DFT results

Compound & Symmetry & Case & Functional & Remark & Vacuum work function [eV] \\
\hline
La2RhAs2 & #194 & (10-10) slab, d_slab = 11.0 Å & HSE12 & - & 3.18 \\
LaPdGeP & P4/nmm & (100) surface, 6.2 Å film & HSE12s & - & 3.66 \\
LiMnIrO6 & P312 & (11-20) surface, 10.0 Å film & BEEF-vdW & doubtful & 6.79 \\
SrCa3Cu4 & #156 & (11-20) slab, d_slab = 10.4 Å & HSE06 & - & 2.91 \\
FeCo4 & I4/m & (110) surface, 13.2 Å film & PBEsol & - & 4.51 \\
YNiO3 & #62 & (001) slab, d_slab = 7.7 Å & LDA & - & 5.55 \\
W5Mo4 & - & film, in (100) orientation,, ~9 Å thick, outermost W replaced by Co & PBEsol & - & 4.34 \\
ZrTiN & Pmn21 & (100) surface, 7.9 Å film & PBEsol & - & 3.11 \\
Ba4Sr3Ca2 & #12 & (110) slab, d_slab = 12.5 Å & HSE06 & - & 2.46 \\
TaRu3 & R-3m & (0001) surface, 8.8 Å film & PBEsol & - & 4.68 \\
CaPdAs2 & Cmcm & (001) surface, 6.9 Å film & HSE06 & - & 4.28 \\
WIr3Co2 & - & film, in (110) orientation,, film thickness ~8 Å, plane indexed on the ordered lattice, Cu replacing the outermost Co atoms & HSE06 & doubtful & 4.81 \\
Nb2WTiO8 & #65 & (010) slab, d_slab = 3.4 Å & HSE06 & - & 5.44 \\
Y2NiZn & #123 & (110) slab, d_slab = 4.8 Å & HSE06 & - & 3.23 \\
BaLaPd2Sb2 & #164 & (11-20) slab, d_slab = 4.6 Å & PBEsol & - & 4.12 \\
Hf6GaSb2 & #189 & (10-10) slab, d_slab = 19.4 Å & r2SCAN+D3(BJ)-ATM & - & 3.86 \\
Ti2NbIn & #225 & (110) slab, d_slab = 9.2 Å & PBEsol & - & 4.46 \\
Sn2HgS3 & #139 & (001) slab, d_slab = 17.7 Å & r2SCAN & - & 4.26 \\
beta-Nb2C & #162 & (11-20) slab, d_slab = 8.1 Å & HISS & - & 3.23 \\
ZrPd6Au2 & #12 & (100) slab, d_slab = 12.6 Å & HSE06 & - & 4.78 \\
MoVS4 & - & sheet & vdW-DF3-opt2 & - & 6.22 \\
MgSc3Ni2 & #123 & (110) slab, d_slab = 8.9 Å & r2SCAN & - & 3.44 \\
La2RuSi & #160 & (11-20) slab, d_slab = 10.4 Å & MVS & - & 2.93 \\
MgLa2Zn & #123 & (110) slab, d_slab = 10.7 Å & r2SCAN+SOC & - & 2.86 \\
WTi2O6 & P-31m & (10-10) surface, 17.2 Å film & LDA & doubtful & 3.10 \\
Zr4CoNi & #97 & (100) slab, d_slab = 6.3 Å & r2SCAN & - & 2.93 \\
Hf2Si & #189 & (10-10) slab, d_slab = 12.5 Å & r2SCAN+SOC & - & 3.91 \\
TiNb4C4 & I4/m & (001) surface, 6.7 Å film & r2SCAN & - & 3.54 \\
MgScIrNi & #216 & (110) slab, d_slab = 6.6 Å & PBEsol & - & 4.15 \\
YCoRuGe2 & #119 & (100) slab, d_slab = 4.0 Å & PBEsol+SOC & - & 4.41 \\
AuBiTe & #198 & (001) slab, d_slab = 10.3 Å & PBEsol & - & 4.33 \\
tetragonal GeP & I4mm & (110) surface, 10.0 Å film & BEEF-vdW & - & 4.53 \\